Within LAK ΔSCF on r2SCAN geometries, an O atom (neighbours Ga at 1.83 Å (which has 4 O), Zn at 1.92 Å (4 O), In at 2.12 Å (5 O); 2.49 Å from the defect) at an O vacancy with one H 2.4 Å away (charge -1; as H on metal; the missing O was bonded to 1 In, 1 Ga and 2 Zn; the metals nearest to the vacant site are In at 1.7 Å, In at 1.9 Å, Ga at 2.5 Å, In at 2.5 Å and In at 3.4 Å) in non-crystalline In–Ga–Zn oxide with [In]:[Ga]:[Zn] = 3:2:1 (remark: not checked against measurements; a learned potential made the glass; it may ionize in a larger cell; metals trap two of the electrons, and in HSE06 such forms are almost never as stable as charge +1; without the cell's charged background, about 0.2 eV higher per unit of positive charge) is found to have a core-level O 1s binding-energy shift (relative to its element's mean in the defect-free film) of -0.56 eV.

An O atom (neighbours Ga at 1.83 Å (which has 4 O), Ga at 1.90 Å (4 O), Zn at 1.95 Å (4 O)) in amorphous Ga-Zn-O with Ga:Zn = 5:1 (defect-free, quenched sample 7) was studied in HSE06 ΔSCF on r2SCAN geometries (remark: not checked against measurements; a learned potential made the glass), where its core-level O 1s binding-energy shift (relative to its element's mean in the defect-free film) equals -0.19 eV.